DFT results

Crystal  Symmetry  Case  Method  Remark  Result
rhombohedral In5Al3P7As  R3m, No. 160  silicon-for-phosphorus substitution (site 6 of 7), 1-in-28 replacement  PBEsol  -  substitutional energy 1.51 eV
(110) tetragonal Sc3Pd2 surface  P4/mmm, No. 123  thickness t = 9.2 Å  r²SCAN  -  calculated band gap Eg 0.00 eV
trigonal YbAl2Si2  P-3m1, No. 164  -  r2SCAN+SOC  doubtful: it includes the strain energy of another functional's geometry  heat of formation -0.41 eV/atom
quadruple perovskite CaCu3Mn4O12  -  neutral oxygen monovacancy, 40 atoms/cell  PBEsol  -  density of states N(E) averaged over approximately EF ± 0.4 eV 0.222 states/eV per atom; spin polarization near the Fermi level 11.33 %; net spin magnetic moment per cell 19.94 μ_B; largest local magnetic moment (spin contribution) 2.620 μ_B
CsVMo2O8  -  film with its surfaces parallel to the (10-10) planes, thickness of about 15 Å, with substitution of the outermost Mo by W  PBEsol  doubtful  magnetic moment per atom 0.15 μB/atom
wurtz-stannite MgCu2SiS4  -  rhenium-for-copper substitution, 1-in-8 replacement  LDA  doubtful: it includes the strain energy of another functional's geometry  substitutional energy 4.56 eV
SrPbTa2O7  C2  -  WC  doubtful: it includes the strain energy of another functional's geometry  formation energy referenced to the C2/m phases of Sr2Ta2O7 and Pb2Ta2O7 -1.921 meV atom⁻¹
tetragonal La2Au3CuAl4  P-4m2, No. 115  -  SevenNet-0 (machine-learned potential)  -  average volume per atom 20.5 Å^3/atom
La2CoPt3Ge4  C222  Au substituting for Pt (4-fold site), 1 in 9  r²SCAN  -  substitutional energy 0.99 eV
Cd4Zn3S6Se  R3m  neutral Cd interstitial, 42-atom cell, from the pure elements  PBEsol  -  defect formation energy 2.24 eV
monoclinic Fe3PtNi8  P2/m, No. 10  neutral iron-on-nickel antisite (site 5 of 5), 24 atoms/cell  HSE06  -  density of states N(E) averaged over approximately EF ± 0.4 eV 0.207 states/eV per atom; spin polarization near the Fermi level -9.33 %; net spin magnetic moment per cell 35.81 μ_B; largest local magnetic moment (spin contribution) 3.500 μ_B
SnPt3S8  P-3m1  -  rVV10  -  conduction-band effective mass 0.43 mₑ
(110) tetragonal VSnO4 surface  I41md, No. 109  thickness t = 9.2 Å  HSE06  -  largest local magnetic moment (spin contribution) 0.944 μ_B
monoclinic BaYF5  C2/c, No. 15  lanthanum-for-yttrium substitution, 1-in-4 replacement  SevenNet-0 (machine-learned potential)  -  substitutional energy -0.01 eV
tetragonal ZnIn2Se4  P-42m, No. 111  -  PET-OMat-S (machine-learned potential)  -  bulk modulus B 34 GPa
Al2Si2P3Br3  P31m  -  sX-LDA  -  calculated direct band gap 2.688 eV; direction-averaged hole mass mh (harmonic mean) 1.303 mₑ